Computed values

polar orthorhombic HfO$_{2}$ in Pca2$_{1}$, No. 29, H$_{\mathrm{i}}$-Ti$_{\mathrm{Hf}}$, ground-state configuration in each charge state
functional: r2SCAN
remark: the supercell may bias an open shell's anisotropy; not checked against measurements
lowest principal value of the elastic dipole (positive if it expands the crystal) (charge 0): -3.3 eV
middle principal value of the elastic dipole (positive if it expands the crystal) (charge 0): -0.1 eV
highest principal value of the elastic dipole (positive if it expands the crystal) (charge 0): 2.3 eV

a-InGaZnO (In:Ga:Zn = 1:1:4), O atom (of a hydroxyl; neighbours Zn at 2.03 Å (which has 5 O), Zn at 2.06 Å (4 O), In at 2.33 Å (6 O); H at 0.997 Å; 1.0 Å from the defect) at interstitial H (charge +1; as a hydroxyl; nearest metals Zn at 2.4 Å, In at 2.5 Å, Zn at 2.5 Å, In at 2.6 Å and Zn at 2.7 Å)
functional: r2SCAN
remark: not checked against measurements; a learned potential made the glass; includes a lasting rearrangement of the glass; without the cell's charged background, about 0.2 eV higher per unit of positive charge; with the core hole its sign may differ
initial-state O 1s binding-energy shift (relative to its element's mean in the defect-free film): 0.12 eV
initial-state O 1s binding-energy shift (relative to the same atom without the defect): 0.78 eV